Computed values

hafnium molybdenum carbide Hf2MoC3 [C2/m, no. 12] | r²SCAN | formation energy from the elements: -0.70 eV per atom
copper titanium sulfide CuTiS2 [R3m, no. 160] | r²SCANh | formation energy from the elements: -1.16 eV per atom